DFT results

[RPBE] Ba3TiNb2O9 (space group P-3m1, No. 164) (remark: doubtful: it includes the strain energy of another functional's geometry): energy of mixing from BaTiO3 and BaNbO3 in the Pm-3m structure = -17.18 meV/atom